First-principles data

Crystal & Space group & Case & Functional & Remark & Result \\
\hline
tau-AlMn & - & - & r2SCAN+DMFT at 600 K with a fixed double counting, paramagnetic, with an assumed rate for phonons & - & DMFT resistivity at 600 K 145 uOhm cm; S (DMFT, 600 K) -0.1 μV/K \\
MoCaBa2O6 & Fm-3m & - & r²SCAN & - & E_form -2.95 eV per atom \\
La2CaSb2 & P4/mbm & - & r2SCAN+rVV10 & - & net magnetization 0.00 Bohr magnetons per atom \\
ScCrO3 & Pnma & - & Boltzmann equation in r2SCAN+U & without scattering by spins & κ_lat anisotropy ratio (max/min) at room temperature from BTE calculations using r2SCAN with a Hubbard U correction 1.24; κ_lat along the lowest-conductivity axis (T = 300 K, BTE, r²SCAN+U) 5.40 W/m-K; κ_l,avg at room temperature from r²SCAN+U 5.97 W/m-K \\
chalcopyrite CdSiAs2 & - & - & HSE06 with spin-orbit coupling where it matters, at 300 K & - & m*_DOS,h (HSE06) 0.29 mₑ \\
ZrCaN2 & R-3m & - & r²SCAN & - & cell volume per atom 13.3 Å3/atom \\
C14 Co3Nb2Si & - & - & GGA-PBEsol & - & ρ_el-ph (T = 300 K, lowest-resistivity direction) 87.44 uOhm cm; ratio of the largest to the smallest principal resistivity 1.36; phonon contribution to the electrical resistivity at 77 K (Ziman formula) 17.40 uOhm cm; temperature coefficient of resistivity (TCR) due to electron-phonon scattering at room temperature 0.361 % per K; electron momentum relaxation time at room temperature (Drude model) 5.0 fs; plasma frequency (PBEsol) 3.04 eV \\
CaPdIn & Pnma & - & r²SCAN & - & modulus of rigidity (G) 25 GPa; Young's modulus 66 GPa \\
Ta2Zn3O8 & C2/c & - & r²SCAN & - & bulk modulus B_0 133 GPa \\
(31-1)-oriented In3AsSe3 surface & Cm & - & r2SCAN+rVV10 & - & γ_surf 0.55 J m⁻² \\
BiScO3 & C2/c & - & r²SCAN & - & density 7.28 g/cc; E_compound − E_competing phases 25 meV/atom; cohesion energy 5.51 eV per atom \\
L21 AlVNi2 & - & - & r²SCAN & - & smallest principal plasma frequency ħω_p 3.57 eV; ratio of the two largest principal plasma energies (smaller/larger) 1; α_sol (flat surface) 45 %; daylight transmittance at a film thickness of 10 nm 15 %; −ε_1/ε_2 at 633 nm 0.00; optical reflectance for 633 nm light 46 % \\
Hf4CaSr3O12 & Pm & - & r2SCAN with the gap of HSE06, with independent particles & - & highest principal refractive index n_max (λ → ∞) 1.96; effective single-oscillator energy 10.4 eV \\
ThAsTe & P4/nmm & - & r²SCAN & - & E_form -1.36 eV per atom \\
BiMnSrF & P4/nmm & - & r²SCAN & - & cell volume per atom 23.1 Å3/atom \\
ordered Mg0.25Cd0.75Se & P-43m & temperature: 300, mass of: Mg, mass: 58.0 & Boltzmann equation in r2SCAN+rVV10, with Mg's mass set to 58 & - & wave-like tunneling fraction of the lattice thermal conductivity at room temperature from the Boltzmann transport equation in r2SCAN with the mass of one element altered 4.00 %; r2SCAN BTE 4ph share of heat-carrying phonon scattering at room temperature with mass substitution on one element 26.0 %; phonon MFP at 50% κ_L accumulation at room temperature from the r2SCAN BTE with the atomic mass of one element modified 106.2 nm; a-axis lattice thermal conductivity κ_lat at room temperature with mass substitution on one element (r2SCAN, phonon BTE) 4.93 W/m-K; r2SCAN lattice thermal conductivity κ_lat in the b direction at room temperature from the Boltzmann transport equation with one element's mass altered 4.93 W/m-K; c-axis lattice thermal conductivity at room temperature from the Boltzmann transport equation in r2SCAN with the atomic mass of one element altered 4.93 W/m-K \\
CeSr2O4 & Pbam & - & HSE & - & calculated minimum vertical gap between the valence and conduction bands 4.38 eV; density 5.55 g/cc; E_compound − E_competing phases -36 meV/atom \\
CaCdC2O6 & R-3 & - & r²SCAN & - & modulus of rigidity (G) 34 GPa; Young's modulus 92 GPa \\
Al2Sr3O6 & I4/mmm & - & r2SCAN with the gap of HSE06, with independent particles & - & highest principal refractive index n_max (λ → ∞) 1.82; effective single-oscillator energy 10.9 eV \\
TlSbO4 & P21/c & - & r²SCAN & - & largest eigenvalue of κ_lat (r2SCAN, phonon BTE, T = 300 K) 8.62 W/m-K \\
V2CaO6 & C2/m & - & Boltzmann equation in r2SCAN & - & off-diagonal share of the lattice thermal conductivity at room temperature from r2SCAN Boltzmann transport 10.81 %; κ_L anisotropy (max/min) at room temperature from the r²SCAN phonon BTE 3.68; minimum principal component of κ_ph(300 K) from the BTE at the r²SCAN level 1.87 W/m-K; r2SCAN Boltzmann-equation mean phonon linewidth relative to frequency at room temperature 3.75 %; r2SCAN direction-averaged lattice thermal conductivity κ_L at room temperature 4.06 W/m-K \\
Zr4TlC3 & R-3m & - & r²SCAN & - & modulus of rigidity (G) 108 GPa; Young's modulus 265 GPa \\
AlInZnO4 & Cmcm & - & r²SCAN & - & density 5.59 g/cc; E_compound − E_competing phases 92 meV/atom; cohesion energy 4.93 eV per atom \\
TaCu2GdSr2O8 & I4/mcm & - & derived from displacements and Berry phases for the dielectric response (r2SCAN+U) & - & lowest polar phonon frequency 55 cm^-1 \\